DFT results

Crystal; Symmetry; Case; Method; Remark; Result
Au₂CaMg; R3̄m; (101̄0) face, 9.4 Å thin film; HSE06; -; average DOS within approximately ±0.2 eV of the Fermi level 0.342 states/eV per atom
AlB3P2As2; P3m1; (11-20) surface, 5.1 Å film; r2SCAN; -; E_surf 0.84 J m⁻²
As₅Ga₆P; R3; neutral P antisite on the As site (site 1 of 3), 24-atom simulation cell, with respect to the elemental phases; PET-OMat-S (machine-learned potential); -; formation energy E_f -0.12 eV
Rb2NiCl5; I4mm; (100) surface, 7.0 Å film; vdW-DF2; -; electron affinity 5.90 eV
pyrochlore Ir₂O₇Y₂; -; -; SevenNet-l3i5 (machine-learned potential); -; "Hill-averaged shear modulus G_H 74.59 GPa; VRH Young's modulus 198.0 GPa; stiffness matrix element C11 289.6 GPa; stiffness matrix element C12 142.1 GPa; stiffness matrix element C44 75.15 GPa; ν_H 0.328"
Ti2NbZn; I4/mmm; (100) surface, 5.9 Å film; PBEsol; -; work function Φ 3.99 eV
Al₂CoTa; P4/mmm; (110) face, 8.0 Å thin film; HSE06; doubtful; work function Φ 4.45 eV
ClCuIn₂Se₃; P1; neutral vacancy on the Cl sublattice, 35-atom simulation cell, with respect to the elemental phases; r2SCAN+rVV10; doubtful: it includes the strain energy of another functional's geometry; formation energy E_f 3.15 eV
K2NiF4-type Ba₂O₄Zr; -; (100) face, 6.3 Å thin film; WC; -; electron affinity 0.31 eV
NSc₂Sn₂Ti₂; I4/mmm; (001) face, 22.1 Å thin film; r2SCAN+rVV10; doubtful: it includes the strain energy of another functional's geometry; E_surf 0.90 J m⁻²
AuO₂Y; P6₃/mmc; (101̄0) face, 15.3 Å thin film; MACE-MPA-0+D3(BJ) (machine-learned potential); -; E_surf 1.03 J m⁻²
Ag7Cu2In3; Pm; Cd substituting for In (12-fold site), 1 in 9; HSE06; -; average DOS within approximately ±0.4 eV of the Fermi level 0.252 states/eV per atom
AlNi₈; I4/mmm; (001) face, 3.5 Å thin film; HISS; doubtful: the cells may be in different spin or electronic states, so their differences needn't come from the stated change; "average DOS within approximately ±0.2 eV of the Fermi level 0.211 states/eV per atom; spin polarization near E_F -5.38 %; maximum local spin moment 0.961 Bohr magnetons"
Ag₂Au₈Cr; P1̄; -; OFR2; not the ground state; "average DOS within approximately ±0.4 eV of the Fermi level 0.352 states/eV per atom; spin polarization near E_F 17.36 %; maximum local spin moment 3.715 Bohr magnetons"
Zr3Ir2NiZn2Ga; Cm; neutral Ga-on-Ir antisite, 27-atom cell, from the pure elements; MACE-MPA-0 (machine-learned potential); -; formation energy E_f 0.87 eV
AlGa₃S₂Se₃; Cm; -; r2SCAN; -; cell volume per atom 20.6 Å^3/atom